[r²SCAN] Mg2Ir5GaSi2 (No. 127): avg. Bader vol. (Mg) = 5.4 Å^3, avg. Bader vol. (Ir) = 22.0 Å^3, avg. Bader vol. (Ga) = 11.3 Å^3, avg. Bader vol. (Si) = 7.8 Å^3
[r²SCAN] Ce2CoRu (Pmmn): avg. Bader vol. (Ce) = 21.3 Å^3, avg. Bader vol. (Co) = 17.8 Å^3, avg. Bader vol. (Ru) = 23.2 Å^3
[r2SCAN+U] FeInAlF6 (No. 5): avg. Bader vol. (Fe) = 10.3 Å^3, avg. Bader vol. (In) = 31.2 Å^3, avg. Bader vol. (Al) = 3.0 Å^3, avg. Bader vol. (F) = 15.5 Å^3
[r²SCAN] HfSn(PO4)2 (C2/m): avg. Bader vol. (Hf) = 9.9 Å^3, avg. Bader vol. (Sn) = 21.0 Å^3, avg. Bader vol. (P) = 2.8 Å^3, avg. Bader vol. (O) = 16.0 Å^3
[r²SCAN] La4CoCd (No. 216): avg. Bader vol. (La) = 28.9 Å^3, avg. Bader vol. (Co) = 24.7 Å^3, avg. Bader vol. (Cd) = 32.1 Å^3
[r²SCAN] Ba2Zn4In3Sn (No. 115): avg. Bader vol. (Ba) = 27.9 Å^3, avg. Bader vol. (Zn) = 21.3 Å^3, avg. Bader vol. (In) = 28.0 Å^3, avg. Bader vol. (Sn) = 30.4 Å^3
[r²SCAN] Bi2TeO6 (No. 64): avg. Bader vol. (Bi) = 17.8 Å^3, avg. Bader vol. (Te) = 8.6 Å^3, avg. Bader vol. (O) = 12.8 Å^3
[r²SCAN] LaAg(SeO4)2 (No. 2): avg. Bader vol. (Ag) = 20.2 Å^3, avg. Bader vol. (La) = 17.8 Å^3, avg. Bader vol. (Se) = 8.2 Å^3, avg. Bader vol. (O) = 15.2 Å^3
[r²SCAN] Ni2VSn (No. 12): avg. Bader vol. (Ni) = 13.4 Å^3, avg. Bader vol. (V) = 10.6 Å^3, avg. Bader vol. (Sn) = 17.1 Å^3
[r²SCAN] Sc2TiNi9 (P4/mmm): avg. Bader vol. (Sc) = 9.2 Å^3, avg. Bader vol. (Ti) = 8.9 Å^3, avg. Bader vol. (Ni) = 13.0 Å^3
[r²SCAN] Y3Cu4Ge2 (No. 189): avg. Bader vol. (Y) = 15.4 Å^3, avg. Bader vol. (Cu) = 17.1 Å^3, avg. Bader vol. (Ge) = 25.0 Å^3
[r²SCAN] NbW6Mo3 (No. 11): avg. Bader vol. (Nb) = 13.6 Å^3, avg. Bader vol. (W) = 16.9 Å^3, avg. Bader vol. (Mo) = 15.1 Å^3
[r²SCAN] CoSn (No. 194): avg. Bader vol. (Co) = 14.1 Å^3, avg. Bader vol. (Sn) = 20.5 Å^3
[r2SCAN+rVV10] K2TlSnCl5 (No. 36): avg. Bader vol. (K) = 22.1 Å^3, avg. Bader vol. (Tl) = 32.0 Å^3, avg. Bader vol. (Sn) = 22.5 Å^3, avg. Bader vol. (Cl) = 32.3 Å^3
[r2SCAN+rVV10] Sr2CaPbBr8 (No. 10): avg. Bader vol. (Sr) = 19.6 Å^3, avg. Bader vol. (Ca) = 14.0 Å^3, avg. Bader vol. (Pb) = 25.6 Å^3, avg. Bader vol. (Br) = 42.7 Å^3
[r²SCAN] tantalum trialuminide (No. 59): avg. Bader vol. (Ta) = 24.3 Å^3, avg. Bader vol. (Al) = 12.8 Å^3
[r²SCAN] In3AlF6 (Fmmm): avg. Bader vol. (In) = 27.2 Å^3, avg. Bader vol. (Al) = 3.0 Å^3, avg. Bader vol. (F) = 14.4 Å^3
[r2SCAN+U] ZnCoP2O7 (C2): avg. Bader vol. (Zn) = 9.4 Å^3, avg. Bader vol. (Co) = 9.8 Å^3, avg. Bader vol. (P) = 2.7 Å^3, avg. Bader vol. (O) = 13.4 Å^3
[r²SCAN] Ca2ZnAsP (No. 36): avg. Bader vol. (Ca) = 14.4 Å^3, avg. Bader vol. (Zn) = 15.7 Å^3, avg. Bader vol. (As) = 34.6 Å^3, avg. Bader vol. (P) = 35.3 Å^3
[r2SCAN+U] CaMn2(PO4)2 (No. 15): avg. Bader vol. (Ca) = 12.4 Å^3, avg. Bader vol. (Mn) = 11.1 Å^3, avg. Bader vol. (P) = 2.8 Å^3, avg. Bader vol. (O) = 15.7 Å^3
[r²SCAN] K2LiSbO4 (I-4): avg. Bader vol. (K) = 19.4 Å^3, avg. Bader vol. (Li) = 3.2 Å^3, avg. Bader vol. (Sb) = 13.0 Å^3, avg. Bader vol. (O) = 18.7 Å^3
[r²SCAN] orthorhombic barium germanate: avg. Bader vol. (Ba) = 25.7 Å^3, avg. Bader vol. (Ge) = 8.0 Å^3, avg. Bader vol. (O) = 17.2 Å^3
[r²SCAN] Sr3Ca12Zn (P4/mmm): avg. Bader vol. (Sr) = 32.7 Å^3, avg. Bader vol. (Ca) = 43.2 Å^3, avg. Bader vol. (Zn) = 65.2 Å^3
[r²SCAN] La3RuC3 (No. 63): avg. Bader vol. (La) = 21.9 Å^3, avg. Bader vol. (Ru) = 20.8 Å^3, avg. Bader vol. (C) = 16.2 Å^3
[r²SCAN] TiRhZn2 (No. 11): avg. Bader vol. (Ti) = 9.9 Å^3, avg. Bader vol. (Rh) = 19.6 Å^3, avg. Bader vol. (Zn) = 13.8 Å^3
[r²SCAN] Ruddlesden-Popper strontium orthotitanate: avg. Bader vol. (Sr) = 16.4 Å^3, avg. Bader vol. (Ti) = 6.6 Å^3, avg. Bader vol. (O) = 13.9 Å^3
[r²SCAN] Tm3Cu4Ge4 (No. 71): avg. Bader vol. (Tm) = 15.1 Å^3, avg. Bader vol. (Cu) = 14.2 Å^3, avg. Bader vol. (Ge) = 20.9 Å^3
[r²SCAN] SrAuSi (No. 198): avg. Bader vol. (Sr) = 20.1 Å^3, avg. Bader vol. (Au) = 32.0 Å^3, avg. Bader vol. (Si) = 21.0 Å^3
[r2SCAN+rVV10] Na3OsBr8 (No. 21): avg. Bader vol. (Na) = 9.3 Å^3, avg. Bader vol. (Os) = 15.0 Å^3, avg. Bader vol. (Br) = 38.7 Å^3
[r²SCAN] Zr2Mo3Co (No. 194): avg. Bader vol. (Zr) = 14.7 Å^3, avg. Bader vol. (Mo) = 19.2 Å^3, avg. Bader vol. (Co) = 16.1 Å^3
[r²SCAN] MgNi4B4 (No. 86): avg. Bader vol. (Mg) = 5.9 Å^3, avg. Bader vol. (Ni) = 11.2 Å^3, avg. Bader vol. (B) = 9.5 Å^3
[r²SCAN] VCo3Pt12 (P4/mmm): avg. Bader vol. (V) = 8.9 Å^3, avg. Bader vol. (Co) = 9.8 Å^3, avg. Bader vol. (Pt) = 16.2 Å^3